With ωB97M-V/SMD//B3LYP-D4 with no outer waters, we obtain for Cr(C4H4O6)(H2O)4⁺ (aq) (octahedral, quartet, ligand bound by 1 alcohol O and 1 carboxyl O, protonated at alcohol O and carboxyl O; ligand, in any protonation state: L-tartrate) a Wiberg bond order from Cr to the ligand's alcohol O of 0.64, a Wiberg bond index between Cr and the carboxyl O of the ligand of 0.46, a smallest Cr–O(water) Wiberg bond index (WBI) of 0.26 and a maximum Cr–OH₂ Wiberg bond index of 0.35.